Q: What does r2SCAN on HSE06 geometries give for technetium at the silicon position in beta-silicon nitride (charge +1, spin 1, about Cs symmetry, nucleus: Si with 4 N at 1.71 to 1.75 Å, 3.13 Å from the atom with the most spin) (remark: the isotropic part lacks core polarization)?
A: The isotropic HFCC of ²⁹Si is -8.05 MHz and the A$_{dip}$(²⁹Si) (A∥ = A$_{iso}$ + 2A_dip) is -1.13 MHz.

Q: What does r2SCAN+rVV10 on rescaled rev-vdW-DF2 geometries give for Si-terminated NiSi$_2$(111) with one Ni atom 3.8 Å below the surface replaced by Ir (remark: the same calculation in rev-vdW-DF2 missed its lab check on pure metals)?
A: The E$_f$(Ir_Ni) vs. solid Ir and FM bulk Ni is -0.70 eV.

Task: estimate the DD-PBE0 on r2SCAN geometries result for amorphous AlN with one added Ni atom (charge q = +2, E$_F$ − E$_{VBM}$ = E$_g$/2, mean of the per-cell minimum-energy sites) (remark: not checked against measurements; a learned potential made the glass).
Answer: E$_{sol}$ vs. isolated Ni atom -1.96 eV

Q: What does LC-ωPBE-D3(BJ)/SMD//B3LYP-D4 give for the aqueous reaction H3PO4 + Al(OH)2(AsH2)(H2O) → P(O)(OH)2(OAl(OH)2(H2O)) + AsH3 (undissociated molecules at 1 mol/L in pure water, no explicit solvent) (remark: checked against only a few measurements)?
A: The free-energy change ΔG from reactants to products at 25 °C is -118.6 kJ mol⁻¹.

Q: What does optB88-vdW//rev-vdW-DF2 give for the reaction Rh(C2H4)2(acac)* + H* → Rh(C2H4)2* + Hacac* on Rh(100) (Hacac: acetylacetone (enol), acac: acetylacetonate) (remark: the same calculation in rev-vdW-DF2 missed its lab check; the saddle is only one stage's, and another may be higher; DFT didn't follow the whole path)?
A: The activation barrier with respect to the separately adsorbed reactants is 1.17 eV.

Q: What does ωB97M-V//ωB97X-D3(BJ) give for the exchange reaction Al(C$_2$H$_5$)$_2$F(g) + Zn(C$_2$H$_5$)$_2$(g) → Al(C$_2$H$_5$)$_3$(g) + Zn(C$_2$H$_5$)F(g) (remark: not checked against measurements)?
A: The heat of reaction ΔH at 298 K is 86.1 kJ mol⁻¹, the Δ$_r$G(100 °C, 1 bar) is 91.1 kJ mol⁻¹, the Δ$_r$G(200 °C, 1 bar) is 92.4 kJ mol⁻¹, the Δ$_r$G(300 °C, 1 bar) is 93.6 kJ mol⁻¹ and the Δ$_r$G(400 °C, 1 bar) is 94.8 kJ mol⁻¹.

Q: What does all-electron r2SCAN ΔSCF on r2SCAN+rVV10 geometries give for an O atom (bonded to H and O; one of 2 alike) of gaseous hydrogen peroxide (H2O2) (molecule in vacuo)?
A: The O 1s BE shift from O with 2 bonded H neighbors in H$_2$O vapor is 0.96 eV.

Q: What does rev-vdW-DF2 give for SiH3SiHSiH3 adsorbed on Si-terminated PtSi(011) (axes b < a < c) precovered with 3.8 CH3 per nm² (cell cross-section 1.58 nm^2) (remark: this method missed its lab check on clean surfaces)?
A: The E$_f$ (vs. SiH$_4$(g), H$_2$(g)) is -1.07 eV and the change in adsorbate binding energy from the clean surface (positive = weakened, negative = strengthened) is 0.09 eV.

Task: estimate the HSE result for the complex formed by calcium at the aluminum position and scandium at the aluminum position in wurtzite aluminum nitride (charge +1, spin 1, about Cs symmetry, nucleus: Ca with 5 N at 2.18 to 2.75 Å, part of the defect, 2.22 Å from the atom with the most spin).
Answer: ⁴³Ca quadrupolar coupling constant C$_Q$ -3.87 MHz, quadrupole asymmetry parameter 0.89, Voronoi spin population of the atom 0.100 electrons, site-projected net spin of s character (PAW sphere) 0.018 electrons, p-orbital spin population in the atom's PAW sphere 0.023 electrons and integrated d spin density inside the atomic PAW sphere 0.069 electrons

Task: estimate the r2SCAN on HSE06 geometries result for the complex formed by antisite nitrogen on the boron sublattice and a boron vacancy in hexagonal boron nitride (at the measured lattice, charge 0, spin 1/2, about Cs symmetry, nucleus: N with 2 B at 1.38 to 1.40 Å, 2.47 Å from the atom with the most spin).
Answer: quadrupolar coupling constant C$_Q$ for nitrogen-14 0.81 MHz and Voronoi spin population of the atom 0.394 electrons

Q: What does HSE06 on r2SCAN+rVV10 geometries give for HfO$_2$:In (Pca2₁, 6.25% cation-site substitution, 1.56% of O sites vacant for charge balance) (0% biaxially strained (111) film, disorder represented by a single Hf$_{30}$In$_2$O$_{63}$ SQS, concerted polarization flip via Pbcm as the oxygens pass between cations from one side of their plane to the other) (remark: not checked against measurements)?
A: The ferroelectric switching barrier is 205.4 meV per formula unit.

Task: estimate the r²SCAN result for the complex formed by barium at the hafnium position and tungsten at the hafnium position in monoclinic hafnium oxide (lowest formation energy configuration for each q) (remark: not checked against measurements).
Answer: defect relaxation volume in charge state -1 at E$_F$ = E$_{VBM}$ 21.3 Å³ and ΔV$_{rel}$ (q = -1, E$_F$ = E$_C$) 20.4 Å³

Task: estimate the r2SCAN on r2SCAN+rVV10 geometries result for a Cl atom (bonded to 2 La of the surface; accepting 3 H bonds from O) of reacted SiMe3Cl (split into C3H9Si (on O) and Cl (on La)) on hydroxyl-covered hexagonal La$_2$O$_3$(0001) bearing 10.0 OH groups per square nanometer (adsorption density 0.83 nm⁻²) (remark: one of several forms of this termination; the surface is metastable, as it has a lower form; other products may be lower; a little less sure, as it converged slowly).
Answer: final-state partial charge on Cl from Bader analysis, including the charge of the core hole 0.00 e and adsorbate's uptake of Bader electrons in response to core ionisation (overstates the charge transfer) 0.16

Task: estimate the ωB97M-V//ωB97X-D3(BJ) result for the gas-phase dissociative electron attachment e⁻ + MoO2(NH2)(iPr-amd) → MoO2(iPr-amd) + NH2⁻ (iPr-amd: N,N'-diisopropylacetamidinato) (remark: not checked against measurements).
Answer: 0 K thermochemical limit for the reaction 2.00 eV

Q: What does PBE0-D3(BJ)/SMD//B3LYP-D4 with 12 explicit outer waters give for the cathodic half-reaction [Sn(C$_6$H$_5$O$_7$)(OH)$_3$]²⁻ + 2 H⁺ + 2 e⁻ → [Sn(C$_6$H$_4$O$_7$)(H$_2$O)]²⁻ + 2 H$_2$O in aqueous medium (ligand, in any protonation state: citrate) (remark: the method's mean absolute error on like measurements is 0.19 V)?
A: The standard potential E° vs. SHE is 0.20 V.

Task: estimate the DD-PBE0 on HSE06 geometries result for Ag on Si's site in diamond cubic Si [Fd-3m] (charge +1, spin 1, about Cs symmetry, nucleus: Si with 4 Si at 2.35 to 2.36 Å, 5.84 Å from the atom with the most spin, mean of 4 alike) (remark: the ground state is unsure).
Answer: Voronoi spin population of the atom 0.015 electrons

Q: What does rev-vdW-DF2 give for a supported Ru3 cluster on low-cristobalite SiO$_2$(101) covered with OSiMe3 at 2.4 groups/nm² and OH at 2.4 groups/nm² (lowest-energy structure found, unreacted with the surface) (remark: the same calculation in r2SCAN+rVV10 missed its lab check; may include a change of the surface itself; an atom lies within the surface; rests on an intact structure that is metastable against reacting with the surface)?
A: The binding energy per atom relative to isolated adatoms (positive = bound) is 2.08 eV, the ΔE for detaching one adatom to infinite separation on the surface is 3.57 eV, the excess energy per atom relative to the bulk metal is 4.02 eV and the mean adsorption energy per atom relative to free atoms (positive = exothermic) is 3.14 eV.

Task: estimate the ωB97X-D3(BJ) result for the gas-phase conversion of Nb(OH)Cl₄ to Nb(OH)₂Cl₃ via protonolysis by H₂O with release of HCl.
Answer: length of the reacting Nb–Cl bond in the first reactant 2.27 Å, Mayer bond index for the Nb-Cl bond that reacts in the first reactant 1.13, Hirshfeld partial charge on the Nb atom of the first reactant 0.81 e, length of the reacting H–O bond in the second reactant 0.96 Å and Mayer bond order in reactant 2 of the H–O bond involved in the reaction 1.00

Task: estimate the HSE result for osmium at the indium position in bixbyite indium oxide [Ia$\bar{3}$, cubic] (at the In site with 6 O neighbors (average distance 2.18 Å), spin moment 3 μB in the +2 charge state and 2 μB in the +1 charge state) (remark: the host also self-traps holes; such energies were too low in their lab check).
Answer: vertical emission energy for radiative hole capture at charge state +1 1.37 eV

Task: estimate the r2SCAN+rVV10 result for a surface O atom (bonded to H and Ti, and to Mo of the adsorbate; 0.4 Å above the adsorbate-free surface's top heavy atom) beside the adsorbed product of the step O-H* + MoO2Cl2 → O-MoO2Cl* + HCl on hydroxylated anatase TiO$_2$ (001) facet with 4.7 singly coordinated OH groups per nm² (adsorption density 0.78 nm⁻²) (remark: the real surface's full reconstruction is left out; the product may have lower forms).
Answer: oxygen–hydrogen bond length 0.96 Å, oxygen–titanium bond length 1.99 Å and surface–adsorbate O–Mo bond length 2.07 Å

Task: estimate the PBEsol ΔSCF on HSE06 geometries result for an In atom (bonded to 5 O at 2.11 to 2.28 Å and 1 N at 2.36 Å; bonded to the added N; 2.7 Å into the amorphous In3GaZn2O8 from the interface) at N on O's site with added H (charge 0; 2.4 Å into the amorphous In3GaZn2O8 from the interface) in a stack of all-amorphous HfO$_2$-on-In$_3$GaZn$_2$O$_8$ stack (remark: atoms' shifts narrowly missed their lab check; one small model of the interface).
Answer: defect-induced shift in the In 3d binding energy of the same atom 0.25 eV, In 3d chemical shift due to initial-state effects, relative to the same atom in the defect-free system 0.29 eV and core-hole screening contribution to the In 3d shift with respect to the same atom in the absence of the defect -0.04 eV

Q: What does LAK on r2SCAN geometries give for substitutional Ge_(1−x)Mg_x (Fd-3m, x = 3.12%, [Mg] = 1.4×10²¹ cm⁻³) (periodic neutral impurities, r2SCAN lattice of the undoped host, spin-orbit coupling neglected, conduction band minimum taken at the L point) (remark: the same calculation in HSE06 missed its lab check)?
A: The theoretical hole-induced band gap change in the pristine host (jellium model, equal carrier density) is 0.014 eV, the absorption-edge upshift ΔE (undoped host + jellium, same hole concentration p) is 1.207 eV, the m*$_{opt}$ (undoped host + jellium, same hole concentration) is 0.375 m_0 and the ħω_p (unscreened, undoped host with jellium background, equal hole density) is 3.17 eV.

Task: estimate the PBEsol on r2SCAN geometries result for Ti migration by the vacancy mechanism in NbN [P-6m2] (on Nb's site, paired with a vacancy of Nb) (remark: not checked against measurements; activation energies built on it missed their lab check).
Answer: migration barrier within the (001) plane 2.99 eV, upper-bound activation energy for migration in three dimensions 3.42 eV and peak energy of the highest impurity–vacancy exchange step, measured from the most strongly bound impurity–vacancy pair 2.40 eV

Task: estimate the r²SCAN result for a free-standing 1.1 nm thick (100) film of CuAl2 [I4/mcm] (11 atomic layers, both faces Al-terminated and cut 1.09 Å above the next Al layer, with 3.5 Cl atoms/nm² adsorbed in an ordered layer on the top face) (remark: this method missed its lab check on elements' work functions; partly reconstructed from the ideal cut).
Answer: electron work function W, mean of the top and bottom sides 4.88 eV

Task: estimate the r²SCAN result for an O atom (bonded to 1 In and 3 Zn at 1.91 to 2.06 Å) in amorphous In-Ga-Zn oxide (In:Ga:Zn = 2:1:2) (defect-free, quenched sample 6) (remark: such values missed their lab check; a learned potential made the glass).
Answer: ¹⁷O quadrupole coupling constant (C_Q) 2.87 MHz and η (EFG) 0.76

Q: What does r²SCAN give for an O atom (bonded to 2 In and 2 Zn; 3.91 Å from the defect) at an O vacancy with one H 2.2 Å away (charge -1; as H on metal; the missing O was bonded to 2 In and 2 Ga; the metals nearest to the vacant site are In at 1.5 Å, Zn at 1.7 Å, In at 2.3 Å, Ga at 2.8 Å and Ga at 3.7 Å) in amorphous In-Ga-Zn oxide (In:Ga:Zn = 4:2:3) (remark: such values missed their lab check; a learned potential made the glass; metals trap two of the electrons, and in HSE06 such forms are almost never as stable as charge +1)?
A: The ¹⁷O quadrupole coupling constant (C_Q) is 2.61 MHz and the η (EFG) is 0.34.

Q: What does DD-PBE0 on HSE06 geometries give for yttrium at the zirconium position in zircon-type ZrSiO$_4$ (charge +1, spin 1, about C1 symmetry, nucleus: O with 1 Si at 1.66 Å and 2 Zr at 2.22 to 2.29 Å, 6.87 Å from the atom with the most spin)?
A: The isotropic ¹⁷O HFCC is -25.0 MHz, the A$_{dip}$(¹⁷O) (A∥ = A$_{iso}$ + 2A_dip) is -27.8 MHz and the Voronoi spin population of the atom is 0.335 electrons.

Q: What does r²SCAN give for an O atom (bonded to 1 In and 3 Zn at 1.91 to 2.08 Å) in indium zinc oxide (amorphous, 1 In per 2 Zn) (quenched, defect-free, sample ID 3) (remark: such values missed their lab check; a learned potential made the glass)?
A: The ¹⁷O quadrupole coupling constant (C_Q) is 2.83 MHz and the η (EFG) is 0.85.

Task: estimate the ωB97M-V/SMD//B3LYP-D4 result for the aqueous oxidation of the Si-Si bond of Si(OH)3-Si(OH)3 (a cluster model of silicon) by H2O2 (3 further explicit waters, etchant at 1 mol/L, multistep oxidation) (remark: this method missed its lab check; the change with temperature is unreliable).
Answer: free energy of activation ΔG$_{act}$ (80 °C, max. rise from reactants or any prior minimum) 100.4 kJ mol⁻¹ and log10 k (Eyring, per bond, k in s⁻¹, 80 °C, 1 M etchant) -2.0

Task: estimate the r²SCAN result for one O atom captured by the Al monovacancy in vanadium aluminum carbide [P6$_3$/mmc, hexagonal] (O coordinated by 2 Al and 2 V).
Answer: minimum O-Al distance 1.82 Å, minimum O-V distance 2.07 Å and off-center displacement of O from the vacancy at the nearest ideal Al site 1.62 Å

Task: estimate the r2SCAN on HSE06 geometries result for the complex formed by copper at the zinc position and sodium at the zinc position in B4 zinc oxide (charge -1, spin 1/2, about Cs symmetry, nucleus: O with 4 Zn at 1.97 to 1.99 Å, 4.92 Å from the atom with the most spin, mean of 2 alike).
Answer: ¹⁷O C$_Q$ 0.13 MHz and Voronoi spin population of the atom 0.004 electrons

Q: What does r2SCAN+rVV10//rev-vdW-DF2 give for Ru(CH2CHCH2)2(cod) adsorbed on Ru(0001) precovered with 7.5 O per nm² (1.59 nm² cell, cod: 1,5-cyclooctadiene) (remark: the same calculation in rev-vdW-DF2 missed its lab check on clean surfaces; it may split as it lands)?
A: The change in adsorbate binding energy from the clean surface (positive = weakened, negative = strengthened) is -0.02 eV.